Simulation summary

a NbCo2/α-Ga2O3(0001) Schottky contact was studied in r2SCAN, where its interface energy E_int equals 0.70 J/m².

a PtSn4/β-Ga2O3(001) Schottky contact was studied in r2SCAN, where its interface energy E_int equals 1.02 J/m².

Within r2SCAN, a NbN/Ga2AsP(110) Schottky contact is found to have an interface energy E_int of 1.36 J/m².

a NbN/InGaP2(110) Schottky contact was studied in r2SCAN, where its interface energy E_int equals 1.37 J/m².

CrSi on β-Ga2O3(100) was studied in r2SCAN, where its interface energy E_int equals 0.13 J/m².

a HfGa3/H-terminated diamond(100) Schottky contact was studied in r2SCAN, where its interface energy E_int equals 1.33 J/m².

Within r2SCAN, an Al/H-terminated diamond(100) Schottky contact is found to have an interface energy E_int of 1.16 J/m².

Within r2SCAN, an Yb/O-terminated diamond(110) Schottky contact is found to have an interface energy E_int of -2.51 J/m².

Within r2SCAN, Yb3Ge5 on SiGe(001) is found to have an interface energy E_int of 0.69 J/m².

a Fe/Si(110) Schottky contact was studied in r2SCAN, where its interface energy E_int equals 0.23 J/m².

Ti3Au on Ga2AsSb(001) was studied in r2SCAN, where its interface energy E_int equals -0.18 J/m².

a Zr5Pb3/6H-SiC(0001) Schottky contact was studied in r2SCAN, where its interface energy E_int equals 0.85 J/m².